First-principles data

CaBi5 in Cmmm; r²SCAN+rVV10; mean Bader basin volume V_Bader of Ca: 15.4 Å³; mean Bader basin volume V_Bader of Bi: 33.9 Å³
Pd2Si in P-62m; r²SCAN; mean Bader basin volume V_Bader of Pd: 15.8 Å³; mean Bader basin volume V_Bader of Si: 10.8 Å³
V6IrAl in Pm-3, No. 200; r²SCAN; mean Bader basin volume V_Bader of V: 11.9 Å³; mean Bader basin volume V_Bader of Ir: 22.7 Å³; mean Bader basin volume V_Bader of Al: 14.0 Å³
TlAuSnS3 in P21/m, No. 11; r²SCAN+rVV10; mean Bader basin volume V_Bader of Tl: 29.7 Å³; mean Bader basin volume V_Bader of Au: 23.5 Å³; mean Bader basin volume V_Bader of Sn: 14.9 Å³; mean Bader basin volume V_Bader of S: 26.9 Å³
Sr3Cr2ZrO9 in C2, No. 5; r²SCAN+U; mean Bader basin volume V_Bader of Sr: 15.7 Å³; mean Bader basin volume V_Bader of Cr: 6.7 Å³; mean Bader basin volume V_Bader of Zr: 9.5 Å³; mean Bader basin volume V_Bader of O: 12.4 Å³
Sr5Al2Si7 in C2/m, No. 12; r²SCAN; mean Bader basin volume V_Bader of Sr: 20.4 Å³; mean Bader basin volume V_Bader of Al: 13.7 Å³; mean Bader basin volume V_Bader of Si: 31.5 Å³
K3Pu2HfSe6 in C2/m, No. 12; r²SCAN+rVV10; mean Bader basin volume V_Bader of K: 21.3 Å³; mean Bader basin volume V_Bader of Pu: 22.4 Å³; mean Bader basin volume V_Bader of Hf: 14.1 Å³; mean Bader basin volume V_Bader of Se: 36.5 Å³
BaZn2V2O8 in R-3; r²SCAN; mean Bader basin volume V_Bader of Ba: 24.0 Å³; mean Bader basin volume V_Bader of Zn: 8.4 Å³; mean Bader basin volume V_Bader of V: 7.4 Å³; mean Bader basin volume V_Bader of O: 13.9 Å³
Zr6IrBi2 in P-62m; r²SCAN; mean Bader basin volume V_Bader of Zr: 18.2 Å³; mean Bader basin volume V_Bader of Ir: 29.4 Å³; mean Bader basin volume V_Bader of Bi: 32.4 Å³
Li3CuAt4 in I-42m, No. 121; r²SCAN+rVV10; mean Bader basin volume V_Bader of Li: 4.2 Å³; mean Bader basin volume V_Bader of Cu: 18.4 Å³; mean Bader basin volume V_Bader of At: 59.6 Å³
Pd7Bi3 in C2/m, No. 12; r²SCAN; mean Bader basin volume V_Bader of Pd: 17.3 Å³; mean Bader basin volume V_Bader of Bi: 19.9 Å³
Y8AsP3Se4 in R-3m, No. 166; r²SCAN; mean Bader basin volume V_Bader of Y: 15.6 Å³; mean Bader basin volume V_Bader of As: 32.4 Å³; mean Bader basin volume V_Bader of P: 30.8 Å³; mean Bader basin volume V_Bader of Se: 32.4 Å³
Mg2Mn3TiS8 in C2/m, No. 12; r²SCAN; mean Bader basin volume V_Bader of Mg: 6.4 Å³; mean Bader basin volume V_Bader of Mn: 10.5 Å³; mean Bader basin volume V_Bader of Ti: 9.0 Å³; mean Bader basin volume V_Bader of S: 27.8 Å³
CsRb2PuI8 in P2/m, No. 10; r²SCAN+U; mean Bader basin volume V_Bader of Cs: 44.5 Å³; mean Bader basin volume V_Bader of Rb: 29.7 Å³; mean Bader basin volume V_Bader of Pu: 21.6 Å³; mean Bader basin volume V_Bader of I: 52.9 Å³
Sc2ZrAlN in P4/mmm, No. 123; r²SCAN; mean Bader basin volume V_Bader of Sc: 11.7 Å³; mean Bader basin volume V_Bader of Zr: 17.4 Å³; mean Bader basin volume V_Bader of Al: 31.7 Å³; mean Bader basin volume V_Bader of N: 13.5 Å³
Mg6AuIn2 in P-62m, No. 189; r²SCAN; mean Bader basin volume V_Bader of Mg: 8.0 Å³; mean Bader basin volume V_Bader of Au: 48.2 Å³; mean Bader basin volume V_Bader of In: 48.6 Å³